Calculated properties

Formula & Symmetry & Case & Functional & Remark & Result \\
\hline
CrMnV$_{3}$ & Cmcm & - & r²SCAN & - & unit-cell edge length a 4.082 Å; unit-cell parameter b 14.55 Å; unit cell dimension c 4.081 Å; density 7.119 g/cc; average nearest-neighbor distance 2.473 Å; smallest interatomic separation 2.465 Å \\
CCr$_{3}$Ge & Cmcm & indium dopant on a germanium site, 1-in-6 replacement & GGA-PBEsol & - & unit-cell edge length a 2.847 Å; unit-cell parameter b 10.12 Å; unit cell dimension c 7.677 Å; avg. dopant–NN distance (8 neighbors) 2.666 Å; relative change in volume per atom 1.735 % \\
VNi2Si3 & R3m & As substituting for Si (site 2 of 3), 1 in 12 & r²SCAN & - & unit-cell edge length a 3.782 Å; unit cell dimension c 19.45 Å; avg. dopant–NN distance (4 neighbors) 2.372 Å; relative change in volume per atom 1.537 % \\
CoNi$_{4}$Pt$_{4}$ & I4/mmm & iron dopant on a nickel site, 1-in-12 replacement & r²SCAN & - & unit-cell edge length a 7.974 Å; unit cell dimension c 3.694 Å; avg. dopant–NN distance (12 neighbors) 2.623 Å; relative change in volume per atom 0.297 % \\
Cu$_{2}$Rb$_{2}$Te$_{4}$Ti & C222 & cadmium dopant on a copper site (site 2 of 2), 1-in-8 replacement & r²SCAN & - & unit-cell edge length a 6.154 Å; unit-cell parameter b 14.85 Å; unit cell dimension c 6.234 Å; avg. dopant–NN distance (4 neighbors) 2.827 Å; relative change in volume per atom 2.151 % \\
Ca$_{6}$FO$_{5}$ & C2/m & - & r²SCAN & - & unit-cell edge length a 5.885 Å; unit-cell parameter b 10.19 Å; unit cell dimension c 5.881 Å; density 3.391 g/cc; average nearest-neighbor distance 2.353 Å; β angle of the conventional unit cell 109.5 ° \\
C$_{5}$MoSi$_{2}$Ti$_{2}$ & P3m1 & platinum dopant on a titanium site (site 1 of 2), 1-in-8 replacement & r²SCAN & - & unit-cell edge length a 3.178 Å; unit cell dimension c 13.64 Å; avg. dopant–NN distance (4 neighbors) 2.043 Å; relative change in volume per atom -0.243 % \\
NaBi2TaO6 & R3 & Mo substituting for Ta, 1 in 4 & r²SCAN & - & unit-cell edge length a 5.817 Å; unit cell dimension c 14.68 Å; avg. dopant–NN distance (6 neighbors) 2.008 Å; relative change in volume per atom 0.544 % \\
L12 TiAl3 & Pm-3m & Mg substituting for Al, 1 in 24 & r²SCAN & - & unit-cell edge length a 3.969 Å; avg. dopant–NN distance (12 neighbors) 2.834 Å; relative change in volume per atom 0.944 % \\
AgCu$_{4}$Ga$_{3}$Y$_{2}$ & C222 & silicon dopant on a gallium site (4-fold site), 1-in-9 replacement & r²SCAN & - & unit-cell edge length a 5.855 Å; unit-cell parameter b 5.842 Å; unit cell dimension c 10.02 Å; avg. dopant–NN distance (4 neighbors) 2.399 Å; relative change in volume per atom -0.497 % \\
As$_{2}$BK$_{3}$ & C2/c & - & HSE & - & unit-cell edge length a 9.717 Å; unit-cell parameter b 9.130 Å; unit cell dimension c 9.138 Å \\
CaAg4Sb & F-43m & - & r²SCAN & - & unit-cell edge length a 7.959 Å; density 7.817 g/cc; average nearest-neighbor distance 2.968 Å; mean bond length at the Sb site for 16-fold coordination 3.337 Å \\
Cd$_{3}$Hg$_{2}$Se$_{5}$ & R3m & - & r²SCAN & - & unit-cell edge length a 4.355 Å; unit cell dimension c 53.20 Å \\
AgBiSe$_{3}$Sr & P2$_{1}$/m & - & r²SCAN & - & unit-cell edge length a 8.637 Å; unit-cell parameter b 4.230 Å; unit cell dimension c 9.308 Å \\
BaCl$_{2}$O$_{6}$ & Fdd2 & - & HSE & - & unit-cell edge length a 11.89 Å; unit-cell parameter b 13.41 Å; unit cell dimension c 7.824 Å \\
BrI$_{2}$La & Cmcm & - & HSE06+D3 & - & unit-cell edge length a 4.345 Å; unit-cell parameter b 14.16 Å; unit cell dimension c 9.942 Å; density 5.134 g/cc; average nearest-neighbor distance 3.125 Å; average layer-to-layer distance 7.079 Å \\
LiGeBiTe3 & P3m1 & Sn substituting for Bi, 1 in 4 & r²SCAN & - & unit-cell edge length a 4.294 Å; unit cell dimension c 10.74 Å; avg. dopant–NN distance (6 neighbors) 3.107 Å; relative change in volume per atom -1.664 % \\
S$_{4}$SnZr & Pmn2$_{1}$ & - & r2SCAN+rVV10 & - & unit-cell edge length a 3.661 Å; unit-cell parameter b 6.423 Å; unit cell dimension c 11.87 Å \\
GaLaRh & P4/nmm & lead dopant on a gallium site, 1-in-8 replacement & r²SCAN & - & unit-cell edge length a 4.365 Å; unit cell dimension c 7.242 Å; avg. dopant–NN distance (4 neighbors) 2.791 Å; relative change in volume per atom 2.165 % \\
BeCd$_{3}$Mg$_{2}$Te$_{6}$ & P3m1 & - & r²SCAN & - & unit-cell edge length a 4.508 Å; unit cell dimension c 22.30 Å \\
As$_{2}$SSe$_{2}$ & C2/m & chlorine dopant on a selenium site (3-fold site), 1-in-12 replacement & HSE06+D3 & doubtful: two programs disagree under rVV10 & unit-cell edge length a 14.16 Å \\
Sc3In2Al3N8 & R3m & - & r²SCAN & - & unit-cell edge length a 3.100 Å; unit cell dimension c 60.74 Å \\
GeV$_{7}$ & Pm-3 & aluminum dopant on a germanium site, 1-in-4 replacement & r²SCAN & - & unit-cell edge length a 4.745 Å; avg. dopant–NN distance (12 neighbors) 2.678 Å; relative change in volume per atom 0.333 % \\
Mo$_{3}$Se$_{3}$Te$_{5}$Ti & P1 & sulfur dopant on a selenium site (next to 1 Mo and 2 Ti), 1-in-6 replacement & r2SCAN+rVV10 & - & unit-cell edge length a 3.482 Å; unit-cell parameter b 6.047 Å; unit cell dimension c 14.05 Å; avg. dopant–NN distance (3 neighbors) 2.392 Å; relative change in volume per atom -0.579 % \\
As$_{5}$Ga$_{2}$In$_{4}$P & P1 & titanium dopant on an indium site (site 1 of 4), 1-in-12 replacement & r²SCAN & - & unit-cell edge length a 4.166 Å; unit-cell parameter b 8.297 Å; unit cell dimension c 9.443 Å; avg. dopant–NN distance (4 neighbors) 2.520 Å; relative change in volume per atom -0.695 % \\
CaAl4O7 & C2/c & Hf substituting for Ca, 1 in 4 & r²SCAN & - & unit-cell edge length a 13.04 Å; unit-cell parameter b 8.976 Å; unit cell dimension c 5.356 Å; avg. dopant–NN distance (5 neighbors) 2.209 Å; relative change in volume per atom -0.050 % \\
AcCFN$_{2}$ & P2$_{1}$/m & boron dopant on a carbon site, 1-in-6 replacement & HSE & - & unit-cell edge length a 5.513 Å; unit-cell parameter b 4.127 Å; unit cell dimension c 6.694 Å; avg. dopant–NN distance (2 neighbors) 1.326 Å; relative change in volume per atom 0.540 % \\
stannite Cu2CdSnSe4 & I-42m & Ir substituting for Cu, 1 in 8 & r²SCAN & - & unit-cell edge length a 5.861 Å; unit cell dimension c 11.53 Å; avg. dopant–NN distance (4 neighbors) 2.420 Å; relative change in volume per atom 0.771 % \\
O$_{6}$Si$_{2}$W & C2/c & niobium dopant on a tungsten site, 1-in-4 replacement & r²SCAN & - & unit-cell edge length a 9.894 Å; unit-cell parameter b 8.570 Å; unit cell dimension c 5.153 Å; avg. dopant–NN distance (6 neighbors) 2.076 Å; relative change in volume per atom 1.509 % \\
Sc5Cu5O13 & P1 & - & r²SCAN & - & unit-cell edge length a 5.740 Å; unit-cell parameter b 5.951 Å; unit cell dimension c 8.711 Å \\
Cu$_{3}$S$_{2}$Te$_{2}$V & Cmm2 & - & r²SCAN & - & unit-cell edge length a 7.798 Å; unit-cell parameter b 8.203 Å; unit cell dimension c 5.620 Å \\
CMgNiRh$_{2}$ & P4/mmm & ruthenium dopant on a rhodium site, 1-in-12 replacement & r²SCAN & - & unit-cell edge length a 4.044 Å; unit cell dimension c 3.764 Å; avg. dopant–NN distance (2 neighbors) 2.005 Å; relative change in volume per atom 0.023 % \\